Computed values

Formula, Space group, Theory, Bulk modulus [GPa]
Pt-Hg-Sn compound Pt4HgSn7, "P-43m, no. 215", r²SCAN, 103
sodium gallium selenide (NaGaSe2), "I4/mcm, no. 140", r2SCAN+rVV10, 34
ordered Ge0.5Si0.5, "P3112, no. 151", r²SCAN, 76
Ba-Mg-Sn compound Ba3Mg2Sn3, "Cmcm, no. 63", r²SCAN, 32
lithium cobalt oxide (Li2Co5O10), "C2/m, no. 12", r²SCAN, 92
copper tungsten nitride (CuW2N3), "P63/mmc, no. 194", r²SCAN, 300
cadmium zinc beryllium telluride (CdZn2BeTe4), "P-42m, no. 111", r2SCAN+rVV10, 51
Ni7Cu5, P63, r²SCAN, 188